Relaxed structures from a DFT study of an O vacancy in amorphous In-Ga-Zn oxide (In:Ga:Zn = 2:3:1)

They can include metastable forms and reference structures, such as a clean host or a free molecule. Learned potentials proposed many of the starting structures, and made any amorphous part.

A periodic cell (Ga36In24O101Zn12, charge +2), relaxed in r2SCAN:
173
Lattice="13.0351 0 0 0 13.0351 0 0 0 13.0351" pbc="T T T"
O 12.333 10.293 0.016
Ga 1.814 1.142 0.102
O 11.36 6.89 0.078
O 4.298 7.329 0.122
O 2.577 10.038 0.16
Ga 5.583 3.35 0.327
O 3.617 0.975 0.44
O 6.887 4.627 0.436
Ga 0.084 6.095 0.491
Ga 3.628 5.647 0.589
O 5.291 10.08 0.588
O 12.571 4.237 0.92
O 8.501 10.306 0.851
O 8.416 0.158 0.985
In 6.8 11.587 1.031
O 8.136 7.536 1.144
In 0.932 10.923 1.205
O 1.93 5.618 1.345
Zn 9.888 6.701 1.319
O 9.66 4.802 1.445
Ga 12.069 1.3 1.515
Ga 4.557 8.653 1.531
O 11.912 12.509 1.498
O 0.827 1.703 1.558
In 10 11.715 1.592
In 6.637 6.169 1.936
O 5.543 2.631 2.039
Ga 4.359 1.175 2.123
Zn 7.246 1.377 2.134
In 1.27 3.68 2.099
O 4.667 5.444 2.076
O 5.82 13.008 2.142
O 12.616 6.581 2.41
O 10.998 2.262 2.611
O 6.023 8.152 2.566
O 3.097 8.503 2.59
In 8.248 9.065 2.749
In 11.24 4.392 2.755
O 2.966 2.788 2.944
In 1.645 7.078 2.956
O 10.456 10.117 2.993
O 7.369 10.959 3.104
O 9.771 7.446 3.197
O 1.336 11.341 3.158
Zn 4.496 4.008 3.28
In 11.657 8.262 3.396
O 8.158 2.301 3.488
O 9.612 12.819 3.542
O 3.707 0.288 3.598
O 0.046 4.034 3.731
O 7.312 5.409 3.694
Ga 9.803 1.605 3.845
O 0.597 8.748 3.766
Zn 5.24 12.071 3.905
In 2.63 9.933 4.15
Ga 2.587 1.519 4.297
O 4.638 10.322 4.277
Ga 8.101 12.123 4.321
Zn 5.669 8.712 4.448
Zn 7.172 3.611 4.498
O 2.275 5.713 4.465
O 0.853 0.973 4.561
O 10.254 4.854 4.638
In 8.758 6.375 4.719
Ga 10.781 10.749 4.746
Ga 0.626 12.204 4.666
O 7.717 8.602 4.808
O 5.268 3.63 4.943
O 6.645 12.954 5.025
Ga 0.681 5.005 5.123
O 11.917 12.068 5.26
O 11.454 9.135 5.407
O 9.111 11.078 5.543
O 10.398 1.997 5.557
O 2.455 8.417 5.618
O 5.4 7.223 5.677
O 1.806 11.242 5.796
O 12.859 6.48 5.891
O 2.76 2.199 5.986
In 3.438 6.674 6.02
In 0.39 8.553 5.959
Ga 9.907 3.714 6.092
Zn 0.662 2.017 6.228
O 8.065 3.836 6.245
Ga 7.962 9.767 6.198
Ga 4.174 3.323 6.326
Zn 11.14 0.44 6.53
O 0.458 3.916 6.575
O 8.331 6.78 6.73
O 6.475 10.756 6.706
Ga 6.179 12.66 6.8
O 4.34 12.734 7.029
O 3.387 4.828 7.114
Ga 6.47 6.97 7.13
Ga 2.904 11.52 7.239
O 12.713 0.958 7.455
O 10.773 4.608 7.52
Ga 12.111 5.907 7.488
O 8.944 9.364 7.738
O 7.057 0.89 7.781
O 4.966 2.642 7.821
O 9.887 12.748 7.846
In 6.999 3.236 7.921
Ga 9.529 7.566 7.879
O 0.974 8.879 7.942
O 3.634 9.979 8.04
O 3.608 7.142 8.128
O 11.316 7.501 8.051
Zn 9.992 10.926 8.05
In 1.695 4.108 8.242
O 6.068 5.51 8.165
Ga 5.472 10.101 8.169
O 6.324 8.464 8.287
In 3.691 1.123 8.553
O 9.08 2.496 8.583
Ga 8.647 0.729 8.654
Ga 2.629 8.532 8.75
O 2.318 12.46 8.713
O 1.849 2.143 8.83
O 0.36 5.627 8.813
Ga 4.302 5.607 8.937
Ga 0.268 1.196 9.152
O 5.919 11.528 9.208
In 10.633 3.525 9.331
In 12.615 9.248 9.344
O 8.803 7.135 9.535
O 11.16 10.594 9.493
Zn 7.668 8.858 9.609
O 3.012 4.54 9.836
O 6.99 3.808 9.923
O 12.271 2.486 9.993
In 7.144 5.833 10.345
Ga 0.673 6.42 10.448
O 2.073 7.635 10.365
Ga 1.865 11.872 10.425
O 0.282 12.868 10.391
O 8.098 0.413 10.482
O 4.07 1.732 10.576
O 5.057 6.151 10.579
O 1.201 10.141 10.579
Ga 7 11.877 10.593
O 12.3 7.705 10.709
O 8.09 10.378 10.768
O 11.102 4.748 10.875
Zn 7.248 2.323 10.999
In 10.371 6.675 11.045
Zn 10.03 10.569 11.028
Ga 3.12 3.256 11.148
O 3.966 9.254 11.068
O 6.758 7.996 11.27
Ga 4.931 7.748 11.431
O 3.467 12.156 11.353
O 10.155 8.761 11.808
Ga 1.987 8.891 11.82
Ga 4.678 0.591 11.928
In 12.581 3.443 11.894
O 0.682 5.306 11.855
O 8.629 5.845 11.856
O 1.588 2.55 11.962
O 8.88 2.844 12.034
O 5.923 12.133 12.102
O 10.25 12.077 12.191
In 12.265 12.453 12.158
Ga 4.141 10.7 12.275
In 9.447 0.943 12.369
O 6.06 1.842 12.423
Ga 12.05 8.558 12.521
In 8.168 8.785 12.515
O 11.585 1.546 12.709
O 3.991 4.08 12.66
O 1.176 12.5 12.867
Ga 8.691 4.39 12.99
O 0.785 7.92 12.974

A periodic cell (Ga36In24O101Zn12, charge +2), relaxed in HSE06:
173
Lattice="13.0351 0 0 0 13.0351 0 0 0 13.0351" pbc="T T T"
O 12.339 10.289 0.014
Ga 1.806 1.167 0.106
O 11.35 6.894 0.057
O 4.311 7.322 0.146
O 2.538 10.043 0.168
Ga 5.579 3.355 0.323
O 3.608 0.974 0.428
O 6.885 4.625 0.467
Ga 0.076 6.109 0.478
Ga 3.634 5.644 0.606
O 5.255 10.104 0.625
O 8.501 10.307 0.847
O 12.557 4.255 0.914
O 8.422 0.145 0.979
In 6.8 11.576 1.026
O 8.142 7.539 1.161
In 0.923 10.938 1.203
O 1.931 5.615 1.337
Zn 9.9 6.705 1.33
O 9.663 4.81 1.439
Ga 12.06 1.302 1.502
O 0.807 1.735 1.548
O 11.883 12.518 1.486
Ga 4.555 8.65 1.55
In 9.986 11.72 1.604
O 5.525 2.611 2.019
In 6.636 6.168 1.956
Ga 4.377 1.142 2.092
Zn 7.251 1.369 2.138
In 1.243 3.702 2.1
O 4.679 5.431 2.079
O 5.835 12.991 2.141
O 12.642 6.664 2.355
O 10.991 2.243 2.617
O 6.024 8.145 2.564
O 3.095 8.492 2.605
In 11.202 4.351 2.75
In 8.254 9.06 2.752
In 1.639 7.079 2.943
O 2.924 2.819 2.953
O 10.472 10.127 2.989
O 7.381 10.943 3.089
O 9.794 7.464 3.206
O 1.316 11.309 3.161
Zn 4.486 3.979 3.266
In 11.674 8.293 3.384
O 8.157 2.303 3.488
O 9.589 12.815 3.539
O 3.701 0.299 3.565
O 0.015 4.103 3.704
O 7.335 5.429 3.703
O 0.611 8.729 3.805
Ga 9.79 1.592 3.85
Zn 5.218 12.068 3.91
In 2.617 9.911 4.171
Ga 2.59 1.527 4.276
O 4.618 10.313 4.27
Ga 8.092 12.098 4.319
Zn 5.673 8.714 4.445
Zn 7.184 3.627 4.51
O 2.252 5.745 4.467
O 0.874 0.964 4.576
O 10.233 4.842 4.628
In 8.779 6.392 4.712
Ga 10.788 10.747 4.746
Ga 0.637 12.199 4.665
O 7.72 8.613 4.804
O 5.275 3.636 4.93
O 6.64 12.927 5.025
Ga 0.676 5.007 5.124
O 11.927 12.063 5.254
O 11.466 9.136 5.393
O 9.114 11.066 5.53
O 10.389 1.987 5.553
O 5.391 7.23 5.686
O 2.451 8.421 5.665
O 1.835 11.262 5.791
O 12.853 6.464 5.91
O 2.808 2.17 5.973
In 3.44 6.671 6.008
In 0.378 8.521 5.964
Ga 9.907 3.703 6.081
Ga 7.969 9.767 6.202
Zn 0.727 1.988 6.27
Ga 4.194 3.321 6.317
O 8.072 3.803 6.269
Zn 11.152 0.437 6.535
O 0.512 3.899 6.557
O 8.327 6.785 6.714
O 6.483 10.754 6.711
Ga 6.19 12.656 6.804
O 3.401 4.824 7.092
Ga 6.468 6.973 7.128
O 4.358 12.729 7.056
Ga 2.916 11.527 7.243
O 12.712 0.965 7.474
O 10.801 4.564 7.505
Ga 12.098 5.9 7.5
O 8.95 9.359 7.732
O 7.084 0.876 7.779
O 4.989 2.629 7.803
O 9.887 12.73 7.839
In 7.018 3.194 7.931
Ga 9.509 7.561 7.884
O 0.945 8.903 7.932
O 11.287 7.47 8.043
O 3.591 7.126 8.115
O 3.634 9.983 8.051
Zn 10.015 10.909 8.061
In 1.717 4.135 8.231
O 6.071 5.529 8.178
Ga 5.474 10.103 8.167
O 6.329 8.47 8.28
In 3.687 1.143 8.536
O 9.092 2.475 8.634
Ga 8.664 0.71 8.666
Ga 2.608 8.521 8.693
O 2.332 12.472 8.71
O 1.846 2.158 8.78
O 0.356 5.615 8.814
Ga 4.316 5.622 8.942
Ga 0.277 1.213 9.162
O 5.936 11.506 9.22
In 10.659 3.514 9.314
In 12.645 9.279 9.375
O 8.787 7.127 9.539
O 11.171 10.588 9.508
Zn 7.653 8.852 9.629
O 3.041 4.529 9.82
O 6.999 3.804 9.91
O 12.283 2.496 10.006
In 7.144 5.822 10.327
O 2.033 7.666 10.318
Ga 0.65 6.439 10.44
Ga 1.879 11.887 10.415
O 0.308 12.893 10.409
O 8.103 0.4 10.485
O 4.038 1.718 10.565
O 5.074 6.174 10.578
O 1.199 10.17 10.585
Ga 7.001 11.869 10.607
O 12.272 7.714 10.687
O 8.093 10.377 10.776
O 11.078 4.742 10.859
Zn 7.266 2.323 10.999
Zn 10.027 10.567 11.038
Ga 3.129 3.26 11.148
In 10.357 6.665 11.051
O 3.945 9.235 11.124
O 6.76 8.016 11.3
O 3.462 12.146 11.372
Ga 4.943 7.749 11.464
O 0.655 5.318 11.84
O 8.613 5.831 11.845
O 10.145 8.751 11.808
Ga 1.986 8.901 11.8
Ga 4.671 0.589 11.917
In 12.576 3.462 11.893
O 1.591 2.57 11.962
O 8.854 2.824 12.091
O 5.927 12.141 12.11
O 10.269 12.095 12.168
In 12.27 12.463 12.157
Ga 4.106 10.694 12.311
In 9.454 0.937 12.376
O 6.03 1.862 12.392
Ga 12.046 8.558 12.508
In 8.182 8.776 12.529
O 11.577 1.556 12.705
O 3.998 4.095 12.652
O 0.781 7.913 12.916
O 1.155 12.529 12.901
Ga 8.676 4.395 12.998
